crystal & symmetry & functional & compression modulus [GPa] \\
\hline
BaMnIn$_3$ & Pm$\bar{3}$m, No. 221 & PET-OMat-S (machine-learned potential) & 46 \\